Simulation summary

Ga2SSe2 (Cc) | PET-OMat-S (machine-learned potential) | bulk modulus B0: 25 GPa
Mn2Ta2CSi2 (I4/mmm) | HSE (remark: doubtful) | bulk modulus B0: 158 GPa
Pb2SnS3 (Immm), started as Immm | SevenNet-0 (machine-learned potential) | bulk modulus B0: 50 GPa
intermetallic VRuCoAl (P4mm), at the lattice parameters of VRuCoGa | r²SCAN | bulk modulus B0: 207 GPa
NbPSe (P4/nmm) | PET-OMat-S (machine-learned potential) | bulk modulus B0: 56 GPa
cobalt lithium silicide (Co2LiSi) (Fm-3m), at the lattice parameters of Co2FeSi | r²SCAN | bulk modulus B0: 118 GPa
iridium silicide (Ir5Si3) (Cmmm) | PET-OMat-S (machine-learned potential) | bulk modulus B0: 269 GPa
Sc4SiTe3 (Pm-3m) | r²SCAN | bulk modulus B0: 72 GPa
GaIn5Sb3As3 (Cm) | MACE-MPA-0 (machine-learned potential) | bulk modulus B0: 45 GPa
intermetallic Ba3CaTa4Ir4 (I4mm) | PET-MAD-S 1.6 (machine-learned potential) | bulk modulus B0: 49 GPa
intermetallic MnRh2Pd6 (C2/m) | SevenNet-0 (machine-learned potential) (remark: not the ground state) | bulk modulus B0: 155 GPa
copper magnesium germanide (Cu6MgGe) (P4/mmm) | PET-OMat-S (machine-learned potential) | bulk modulus B0: 114 GPa
La2Ir3CuZn4 (P-4m2) | PET-OMat-S (machine-learned potential) | bulk modulus B0: 107 GPa
intermetallic YAu (Cmcm) | HSE12s | bulk modulus B0: 82 GPa
intermetallic W2Co3PtNi2 (Pmm2), at the lattice parameters of Fe2Co3PtNi2 | r²SCAN | bulk modulus B0: 343 GPa
intermetallic Mn3Pt4Cu (P4/mmm) | GGA-PBEsol (remark: not the ground state) | bulk modulus B0: 172 GPa
TiPd7 (Fm-3m), at 3 GPa | GGA-PBEsol | bulk modulus B0: 221 GPa
BaHfP2 (R-3m) | GGA-PBEsol | bulk modulus B0: 78 GPa
Ga2InB3As6 (P3m1) | PET-OMat-S (machine-learned potential) | bulk modulus B0: 77 GPa
intermetallic MnFePt4Ga2 (P4/mmm) | MACE-MPA-0 (machine-learned potential) | bulk modulus B0: 184 GPa
C24Cl16N2 (P2_1/c) | SevenNet-l3i5+D3(BJ) (machine-learned potential) | bulk modulus B0: 9 GPa
FePdPtAu5 (Pmm2) | PET-OMat-S (machine-learned potential) (remark: not the ground state) | bulk modulus B0: 150 GPa
zirconium tantalum germanide (Zr4TaGe3) (I4/mcm) | PET-OMat-S (machine-learned potential) | bulk modulus B0: 131 GPa
cadmium tin zinc oxide (CdSnZn2O4) (P2/m) | MACE-MPA-0 (machine-learned potential) | bulk modulus B0: 108 GPa